Relaxed structures from a DFT study of acetylacetone (enol) adsorbed on bare 4H-SiC(11-20)

They can include metastable forms and reference structures, such as a clean host or a free molecule. Learned potentials proposed many of the starting structures, and made any amorphous part.

A slab (C61H8O2Si56), relaxed in r2SCAN+rVV10 with the first 48 atoms held:
127
Lattice="10.6518 0 0 0 10.0683 0 0 0 30" pbc="T T F"
C 5.322 3.176 5
C 10.648 3.176 5
C 0.009 8.21 5
C 5.334 8.21 5
C 3.58 0.685 5.093
C 8.906 0.686 5.093
C 1.751 5.72 5.093
C 7.077 5.72 5.093
Si 0.177 4.915 5.233
Si 5.503 4.915 5.233
Si 5.154 9.95 5.233
Si 10.48 9.95 5.233
Si 3.742 2.418 5.278
Si 9.068 2.418 5.278
Si 1.589 7.452 5.278
Si 6.915 7.453 5.278
Si 2.654 0.008 6.533
Si 7.98 0.009 6.532
C 0.896 0.635 6.545
C 6.222 0.635 6.545
Si 0.884 2.519 6.497
Si 6.21 2.519 6.497
Si 2.677 5.043 6.533
Si 8.003 5.043 6.533
C 4.435 5.669 6.545
C 9.761 5.669 6.545
Si 4.447 7.553 6.497
Si 9.773 7.553 6.497
C 2.646 3.164 6.559
C 7.971 3.164 6.558
C 2.685 8.198 6.559
C 8.011 8.198 6.559
C 3.536 0.614 8.109
C 8.862 0.615 8.109
Si 3.553 2.506 8.117
Si 8.879 2.507 8.117
C 0.009 3.133 8.095
C 5.335 3.133 8.095
Si 0.018 5.021 8.114
Si 5.344 5.021 8.114
C 1.795 5.648 8.109
C 7.121 5.649 8.109
Si 1.778 7.54 8.117
Si 7.104 7.542 8.118
C 5.322 8.167 8.096
C 10.648 8.167 8.095
Si 5.313 10.055 8.114
Si 10.639 10.055 8.114
C 0.884 0.618 9.646
C 6.216 0.616 9.646
Si 0.879 2.514 9.647
Si 6.215 2.508 9.638
C 2.658 3.145 9.643
C 7.986 3.145 9.645
Si 2.663 5.032 9.649
C 4.446 5.649 9.643
C 9.771 5.653 9.648
Si 4.448 7.544 9.63
C 2.666 8.173 9.64
Si 2.661 10.06 9.636
Si 7.99 10.06 9.647
Si 7.997 5.035 9.651
Si 9.768 7.548 9.65
C 7.995 8.175 9.655
C 3.553 0.621 11.161
C 8.854 0.615 11.187
Si 3.56 2.513 11.162
Si 8.873 2.512 11.179
C 0.001 3.138 11.194
C 5.346 3.123 11.188
Si 0.009 5.029 11.189
Si 5.357 5.008 11.162
C 1.785 5.644 11.183
C 7.131 5.648 11.196
Si 1.75 7.538 11.167
Si 7.128 7.538 11.208
C 5.347 8.171 11.171
C 10.626 8.169 11.205
Si 5.323 10.056 11.177
Si 10.63 10.053 11.175
Si 4.393 7.503 12.635
C 0.904 0.639 12.725
C 2.64 3.156 12.722
C 7.972 3.175 12.746
C 4.427 5.634 12.708
C 2.668 8.183 12.658
Si 2.653 10.062 12.688
Si 7.994 0.002 12.775
C 6.226 0.624 12.763
Si 0.881 2.521 12.782
Si 6.217 2.51 12.79
Si 2.663 5.042 12.768
Si 7.999 5.064 12.802
C 9.772 5.681 12.778
C 7.987 8.189 12.801
Si 9.798 7.567 12.852
Si 3.705 2.404 14.008
Si 9.098 2.44 14.008
Si 5.513 4.893 14.018
Si 0.235 4.954 14.074
Si 10.517 9.949 14.058
Si 5.192 10.008 14.133
C 3.529 0.645 14.2
C 8.942 0.704 14.19
C 1.816 5.738 14.246
C 7.057 5.709 14.247
Si 1.784 7.534 14.171
Si 6.965 7.494 14.218
C 5.196 8.15 14.154
C 5.294 3.144 14.278
C 0.027 3.199 14.288
C 0.114 8.226 14.314
H 3.012 9.409 15.108
O 2.996 8.39 15.425
C 4.497 8.066 15.528
O 7.377 8.264 15.723
H 3.946 5.998 15.82
C 5.229 9.218 16.228
C 4.519 6.781 16.334
C 6.624 9.124 16.366
H 5.542 6.452 16.514
H 8.166 0.446 16.664
H 4.716 9.837 16.957
H 4.025 6.949 17.293
C 7.378 10.04 17.255
H 6.735 0.72 17.713
H 7.866 9.446 18.033

A slab (C61H8O2Si56), relaxed in r2SCAN+rVV10 with the first 48 atoms held:
127
Lattice="10.6518 0 0 0 10.0683 0 0 0 30" pbc="T T F"
C 5.322 3.176 5
C 10.648 3.176 5
C 0.009 8.21 5
C 5.334 8.21 5
C 3.58 0.685 5.093
C 8.906 0.686 5.093
C 1.751 5.72 5.093
C 7.077 5.72 5.093
Si 0.177 4.915 5.233
Si 5.503 4.915 5.233
Si 5.154 9.95 5.233
Si 10.48 9.95 5.233
Si 3.742 2.418 5.278
Si 9.068 2.418 5.278
Si 1.589 7.452 5.278
Si 6.915 7.453 5.278
Si 2.654 0.008 6.533
Si 7.98 0.009 6.532
C 0.896 0.635 6.545
C 6.222 0.635 6.545
Si 0.884 2.519 6.497
Si 6.21 2.519 6.497
Si 2.677 5.043 6.533
Si 8.003 5.043 6.533
C 4.435 5.669 6.545
C 9.761 5.669 6.545
Si 4.447 7.553 6.497
Si 9.773 7.553 6.497
C 2.646 3.164 6.559
C 7.971 3.164 6.558
C 2.685 8.198 6.559
C 8.011 8.198 6.559
C 3.536 0.614 8.109
C 8.862 0.615 8.109
Si 3.553 2.506 8.117
Si 8.879 2.507 8.117
C 0.009 3.133 8.095
C 5.335 3.133 8.095
Si 0.018 5.021 8.114
Si 5.344 5.021 8.114
C 1.795 5.648 8.109
C 7.121 5.649 8.109
Si 1.778 7.54 8.117
Si 7.104 7.542 8.118
C 5.322 8.167 8.096
C 10.648 8.167 8.095
Si 5.313 10.055 8.114
Si 10.639 10.055 8.114
C 0.886 0.617 9.636
Si 0.878 2.512 9.639
Si 6.213 2.506 9.642
C 2.657 3.142 9.639
Si 2.667 5.028 9.64
Si 7.995 5.028 9.648
C 4.445 5.652 9.64
C 9.769 5.652 9.642
Si 9.771 7.545 9.642
Si 4.451 7.551 9.643
C 2.671 8.176 9.639
Si 2.667 10.061 9.639
Si 7.987 0 9.662
C 6.212 0.616 9.651
C 7.988 3.139 9.657
C 7.998 8.179 9.652
C 3.551 0.612 11.161
C 8.862 0.616 11.226
Si 3.548 2.497 11.161
Si 8.874 2.514 11.207
C 0.003 3.136 11.181
C 5.325 3.137 11.194
Si 0.011 5.021 11.173
Si 5.35 5.024 11.161
C 1.788 5.646 11.171
C 7.123 5.646 11.189
Si 1.774 7.537 11.162
Si 7.104 7.54 11.184
C 5.329 8.17 11.183
C 10.642 8.164 11.191
Si 5.329 10.058 11.205
Si 10.635 10.052 11.155
Si 2.669 0.005 12.718
C 0.917 0.644 12.681
Si 6.218 2.493 12.735
C 2.648 3.166 12.7
Si 2.676 5.038 12.736
C 4.433 5.664 12.71
C 2.691 8.19 12.703
C 6.199 0.623 12.787
Si 0.873 2.532 12.77
C 7.966 3.154 12.769
Si 7.998 5.033 12.774
C 9.758 5.67 12.752
Si 9.768 7.546 12.796
Si 4.459 7.564 12.772
C 8.001 8.188 12.759
Si 7.961 10.065 12.798
Si 3.631 2.388 14.032
Si 0.196 4.903 14.046
Si 5.481 5.005 14.049
Si 1.632 7.429 13.998
Si 10.591 9.902 13.965
Si 6.886 7.461 14.051
C 9.005 0.616 14.246
C 3.547 0.668 14.151
Si 8.97 2.491 14.214
C 10.64 3.178 14.231
C 1.779 5.7 14.192
C 7.081 5.715 14.234
C 5.254 3.219 14.31
C 0.053 8.185 14.284
C 5.295 8.192 14.267
Si 5.194 9.999 14.296
H 5.825 2.828 15.16
O 5.819 0.562 15.703
O 8.221 2.236 15.7
C 8.731 0.84 15.796
H 0.125 1.567 16.082
C 10.062 0.896 16.567
C 6.539 9.885 16.572
C 7.871 9.965 16.573
H 10.482 9.958 16.667
H 5.078 8.394 16.955
H 8.395 9.362 17.304
C 5.731 9.067 17.517
H 9.875 1.28 17.572
H 5.092 9.728 18.109
H 6.363 8.488 18.189

A slab (C61H8O2Si56), relaxed in r2SCAN+rVV10 with the first 48 atoms held:
127
Lattice="10.6518 0 0 0 10.0683 0 0 0 30" pbc="T T F"
C 5.322 3.176 5
C 10.648 3.176 5
C 0.009 8.21 5
C 5.334 8.21 5
C 3.58 0.685 5.093
C 8.906 0.686 5.093
C 1.751 5.72 5.093
C 7.077 5.72 5.093
Si 0.177 4.915 5.233
Si 5.503 4.915 5.233
Si 5.154 9.95 5.233
Si 10.48 9.95 5.233
Si 3.742 2.418 5.278
Si 9.068 2.418 5.278
Si 1.589 7.452 5.278
Si 6.915 7.453 5.278
Si 2.654 0.008 6.533
Si 7.98 0.009 6.532
C 0.896 0.635 6.545
C 6.222 0.635 6.545
Si 0.884 2.519 6.497
Si 6.21 2.519 6.497
Si 2.677 5.043 6.533
Si 8.003 5.043 6.533
C 4.435 5.669 6.545
C 9.761 5.669 6.545
Si 4.447 7.553 6.497
Si 9.773 7.553 6.497
C 2.646 3.164 6.559
C 7.971 3.164 6.558
C 2.685 8.198 6.559
C 8.011 8.198 6.559
C 3.536 0.614 8.109
C 8.862 0.615 8.109
Si 3.553 2.506 8.117
Si 8.879 2.507 8.117
C 0.009 3.133 8.095
C 5.335 3.133 8.095
Si 0.018 5.021 8.114
Si 5.344 5.021 8.114
C 1.795 5.648 8.109
C 7.121 5.649 8.109
Si 1.778 7.54 8.117
Si 7.104 7.542 8.118
C 5.322 8.167 8.096
C 10.648 8.167 8.095
Si 5.313 10.055 8.114
Si 10.639 10.055 8.114
C 0.887 0.619 9.639
C 6.214 0.617 9.645
Si 0.881 2.516 9.645
Si 6.21 2.51 9.643
C 2.659 3.142 9.643
C 7.984 3.144 9.649
Si 2.664 5.028 9.642
C 4.443 5.651 9.636
C 9.772 5.651 9.646
Si 4.452 7.546 9.643
Si 9.772 7.542 9.642
C 2.674 8.176 9.641
Si 2.664 10.063 9.642
Si 7.989 10.06 9.646
Si 7.996 5.034 9.652
C 7.996 8.173 9.657
C 3.541 0.613 11.175
C 8.861 0.606 11.186
Si 3.55 2.504 11.171
Si 8.881 2.501 11.175
C 0.003 3.136 11.187
C 5.334 3.128 11.194
Si 0.008 5.025 11.195
Si 5.339 5.015 11.155
C 1.789 5.645 11.171
C 7.108 5.651 11.203
Si 1.789 7.532 11.168
Si 7.107 7.549 11.206
C 0.012 8.175 11.192
C 5.327 8.17 11.189
Si 5.317 10.055 11.176
Si 10.639 10.062 11.162
Si 2.659 0.006 12.744
C 0.904 0.644 12.715
C 7.975 3.149 12.739
C 2.639 3.159 12.725
Si 2.653 5.042 12.749
Si 8.022 5.024 12.737
C 4.423 5.678 12.698
C 9.775 5.659 12.746
Si 9.763 7.53 12.726
C 2.691 8.198 12.712
C 6.223 0.624 12.757
Si 0.865 2.546 12.793
Si 6.21 2.506 12.796
Si 4.468 7.561 12.785
C 8.008 8.173 12.768
Si 7.982 10.054 12.769
Si 3.715 2.396 14.01
Si 9.088 2.422 14.024
Si 5.425 4.886 13.978
Si 1.688 7.427 14.038
Si 10.501 10.05 14.042
Si 5.151 9.908 14.06
C 3.576 0.662 14.194
C 8.898 0.683 14.219
C 1.735 5.705 14.168
C 0.004 3.18 14.288
C 5.291 3.165 14.289
Si 0.062 4.994 14.305
C 7.058 5.62 14.268
Si 7.053 7.513 14.264
C 5.363 8.172 14.27
C 0.078 8.273 14.293
H 10.155 7.892 15.14
O 9.989 5.758 15.583
C 7.488 5.245 15.688
O 7.945 7.632 15.672
H 6.895 4.474 16.174
C 8.868 5.425 16.324
C 7.82 6.496 16.512
H 9.715 3.622 17.085
C 9.207 4.509 17.472
H 6.187 7.265 17.638
C 7.172 6.831 17.82
H 8.323 4.189 18.021
H 9.886 5.015 18.163
H 7.05 5.949 18.446
H 7.772 7.563 18.364
